Simulation summary

Er-doped polar orthorhombic Hf0.5Zr0.5O2 (Pca2₁) with Er on 6.25% of cation sites and charge-compensating vacancies on 1.56% of O sites (biaxially strained (+2%) (111) film, single Hf15Zr15Er2O63 SQS, coherent polarization reversal through the tetragonal structure) was studied in r2SCAN+rVV10, where its anion switching displacement relative to the cations (mean) equals 0.489 Å and its effective anion charge averaged over the switching path equals -1.95 e. Within r2SCAN+rVV10, wurtzite GaN with Ca on 16.7% of the cation sites and Zr on 16.7% of the cation sites ((0001) film at +2% biaxial strain, one quasi-random Ga32Ca8Zr8N48 cell, uniform polarization reversal through the layered hexagonal structure) is found to have an anion switching displacement relative to the cations (mean) of 1.074 Å and an effective anion charge averaged over the switching path of -3.14 e. Within r2SCAN+rVV10, polar orthorhombic Hf0.5Zr0.5O2 with Ti substituting for 12.5% of the cations (film orientation (111), biaxial strain -2%, one Hf14Zr14Ti4O64 SQS, switching path: uniform, via Pbcm, oxygen through the cation planes) is found to have an anion switching displacement relative to the cations (mean) of 0.655 Å and an effective anion charge averaged over the switching path of -2.02 e. polar orthorhombic Hf0.5Zr0.5O2 with Sn substituting for 6.25% of the cations (film orientation (001), biaxial strain -2%, one Hf15Zr15Sn2O64 SQS, switching path: uniform, via Pbcm, oxygen through the cation planes) was studied in r2SCAN+rVV10, where its anion switching displacement relative to the cations (mean) equals 0.684 Å and its effective anion charge averaged over the switching path equals -1.98 e.